DFT results

Sc3Hf2TaPt6 (Cmmm); SevenNet-l3i5 (machine-learned potential); formation energy: -1.1 eV atom⁻¹